Computed values

r²SCAN run on YPt4Sn12 in Im-3 finished: electrons per atom (filled shells, Sn 5p) = 2.5, band centre from the Fermi level (filled shells, Sn 5p) = -3.00 eV
r²SCAN+U+rVV10 run on Tl3Cr2Cl7 in #139 finished: electrons per atom (filled shells, Tl 6s) = 2.0, band centre from the Fermi level (filled shells, Tl 6s) = -5.21 eV, electrons per atom (filled shells, Tl 6p) = 0.7, electrons per atom (filled shells, Cr 3d) = 4.6, band centre from the Fermi level (filled shells, Cr 3d) = -2.58 eV, electrons per atom (filled shells, Cl 3p) = 5.5
r²SCAN run on Zr3Au4Zn4 in #71 finished: electrons per atom (filled shells, Zr 4d) = 3.3, band centre from the Fermi level (filled shells, Zr 4d) = -2.18 eV, electrons per atom (filled shells, Au 5d) = 9.6, band centre from the Fermi level (filled shells, Au 5d) = -5.21 eV, electrons per atom (filled shells, Zn 3d) = 10, band centre from the Fermi level (filled shells, Zn 3d) = -7.54 eV
r²SCAN run on TiTa in #123 finished: electrons per atom (filled shells, Ti 3d) = 2.9, band centre from the Fermi level (filled shells, Ti 3d) = -1.13 eV, electrons per atom (filled shells, Ta 5d) = 4.2, band centre from the Fermi level (filled shells, Ta 5d) = -1.63 eV
r²SCAN run on CaMnCuAs2 in I-4m2 finished: electrons per atom (filled shells, As 4p) = 4.4, band centre from the Fermi level (filled shells, As 4p) = -3.40 eV
r²SCAN run on HfTiCo2Bi2 in #6 finished: electrons per atom (filled shells, Bi 6s) = 1.6, band centre from the valence band top (filled shells, Bi 6s) = -11.48 eV, electrons per atom (filled shells, Bi 6p) = 3.7, band centre from the valence band top (filled shells, Bi 6p) = -3.40 eV
r²SCAN+U run on Ac3MnGa2O9 in C2/m finished: electrons per atom (filled shells, Ac 6d) = 1.0, band centre from the valence band top (filled shells, Ac 6d) = -4.10 eV, electrons per atom (filled shells, Ac 5f) = 0.4, band centre from the valence band top (filled shells, Ac 5f) = -3.79 eV, electrons per atom (filled shells, O 2p) = 4.9, band centre from the valence band top (filled shells, O 2p) = -3.65 eV
r²SCAN+rVV10 run on Ag2InSbS4 in #31 finished: electrons per atom (filled shells, Ag 4d) = 9.8, band centre from the valence band top (filled shells, Ag 4d) = -2.95 eV, electrons per atom (filled shells, In 5s) = 1.0, band centre from the valence band top (filled shells, In 5s) = -6.71 eV, electrons per atom (filled shells, In 5p) = 1.6, electrons per atom (filled shells, Sb 5s) = 1.8
r²SCAN+U run on Mn2O3F in Imma finished: electrons per atom (filled shells, Mn 3d) = 4.8, band centre from the valence band top (filled shells, Mn 3d) = -3.97 eV, electrons per atom (filled shells, O 2p) = 5.0, band centre from the valence band top (filled shells, O 2p) = -3.17 eV, electrons per atom (filled shells, F 2p) = 5.6, band centre from the valence band top (filled shells, F 2p) = -5.16 eV
r²SCAN run on Sc3Hf2Al3 in #71 finished: electrons per atom (filled shells, Sc 3d) = 1.9, band centre from the Fermi level (filled shells, Sc 3d) = -1.65 eV, electrons per atom (filled shells, Hf 5d) = 3.1, band centre from the Fermi level (filled shells, Hf 5d) = -1.77 eV, electrons per atom (filled shells, Al 3p) = 2.4, band centre from the Fermi level (filled shells, Al 3p) = -2.57 eV
r²SCAN run on ZnGa2Al in P4/mmm finished: electrons per atom (filled shells, Zn 3d) = 10, band centre from the Fermi level (filled shells, Zn 3d) = -7.93 eV, electrons per atom (filled shells, Ga 4s) = 1.3, band centre from the Fermi level (filled shells, Ga 4s) = -5.89 eV, electrons per atom (filled shells, Ga 4p) = 2.3, band centre from the Fermi level (filled shells, Ga 4p) = -4.42 eV
r²SCAN run on AuSbOS in P21 finished: electrons per atom (filled shells, Au 5d) = 9.6, band centre from the valence band top (filled shells, Au 5d) = -2.72 eV, electrons per atom (filled shells, Sb 5s) = 1.6, band centre from the valence band top (filled shells, Sb 5s) = -7.12 eV, electrons per atom (filled shells, Sb 5p) = 1.7, band centre from the valence band top (filled shells, Sb 5p) = -3.59 eV
r²SCAN run on Li8Be5(BO3)6 in #2 finished: electrons per atom (filled shells, B 2p) = 1.1, band centre from the valence band top (filled shells, B 2p) = -4.41 eV, electrons per atom (filled shells, O 2p) = 5.1, band centre from the valence band top (filled shells, O 2p) = -2.72 eV
r²SCAN+rVV10 run on Rb4KCuSb2 in #166 finished: electrons per atom (filled shells, Rb 4p) = 6.0, band centre from the valence band top (filled shells, Rb 4p) = -12.22 eV, electrons per atom (filled shells, K 3p) = 6.0, band centre from the valence band top (filled shells, K 3p) = -15.83 eV, electrons per atom (filled shells, Cu 3d) = 9.8, band centre from the valence band top (filled shells, Cu 3d) = -1.90 eV
r²SCAN+U+rVV10 run on K3Ag2MnCl9 in #164 finished: electrons per atom (filled shells, K 3p) = 6.0, band centre from the Fermi level (filled shells, K 3p) = -12.81 eV, electrons per atom (filled shells, Ag 4d) = 9.6, band centre from the Fermi level (filled shells, Ag 4d) = -3.45 eV, electrons per atom (filled shells, Mn 3d) = 5.1, band centre from the Fermi level (filled shells, Mn 3d) = -3.73 eV
r²SCAN run on CaIrZnGa in #38 finished: electrons per atom (filled shells, Ga 4p) = 2.5, band centre from the Fermi level (filled shells, Ga 4p) = -3.11 eV